[hybrid DFT (HSE06)] β-Si3N4, Cr incorporated on the Si sublattice (Cr_Si), charge +1, spin 1/2, about Cs symmetry, nucleus: Cr with 4 N at 1.77 to 1.79 Å, part of the defect and with the most spin (remark: not checked against measurements): nuclear quadrupole coupling e²qQ/h of ⁵³Cr = 19.1 MHz, η = 0.38
[r2SCAN+rVV10] a free-standing (010) film of 6 cation layers cut from non-polar orthorhombic (Pbcn) Hf0.5Zr0.5O2, indexed on a 4.9 × 5.7 × 5.2 Å cell, Hf and Zr in alternate planes, with 1 H2O taken up on each face per 26 Å² cell (remark: not checked against measurements; it may have no barrier to the lower form; sensitive to the arrangement of H; only metastable): cation interlayer relaxation Δd_1,2 vs. bulk (counted from the higher-E_vac surface) = -0.6 %, cation interlayer relaxation Δd_2,3 vs. bulk (counted from the higher-E_vac surface) = 0.0 %, cation interlayer relaxation Δd_3,4 vs. bulk (counted from the higher-E_vac surface) = 0.1 %, cation interlayer relaxation Δd_4,5 vs. bulk (counted from the higher-E_vac surface) = 0.3 %, cation interlayer relaxation Δd_5,6 vs. bulk (counted from the higher-E_vac surface) = 0.0 %
[ωB97M-V//r2SCAN+rVV10] amorphous SiO2 surface with an OH density of 4.1 nm⁻², reaction [C4H10O2Si]H* + Ru(EtCp)2 → [C4H10O2Si]Ru(EtCp)* + EtCpH (Ru(EtCp)2 = bis(ethylcyclopentadienyl)ruthenium) at a full inhibitor layer of butyltrihydroxysilane (bound by Si(nBu)(OH)3 + H* → SiC4H11O2* + H2O; 2.8 per nm²), less one molecule per cell,, simulation cell cross-section 1.45 nm² (remark: not checked against measurements; one patch of a glass that a learned potential made; the slab has a lower form): reaction energy from the separated reactants to the adsorbed products = 0.27 eV
[B2GP-PLYP-D3(BJ)//ωB97X-D3(BJ)] Cl-atom loss on electron ionization of gaseous Si(CF3)Cl3 (products: Si(CF3)Cl2⁺ + Cl + 2 e⁻) (remark: not checked against measurements): thermochemical threshold at 0 K = 12.89 eV